Simulation summary

MgO [Fm-3m], Li on Mg's site next to Na on Mg's site, charge 0, spin 1, about C2v symmetry, nucleus: Mg with 6 O at 2.07 to 2.15 Å, 2.15 Å from the atom with the most spin, mean of 4 alike / r2SCAN on HSE06 geometries (remark: HSE06, which gave the structure, may spread the hole too far) / ²⁵Mg nuclear quadrupole coupling constant: 2.32 MHz / atomic spin population (Voronoi partitioning): -0.006 electrons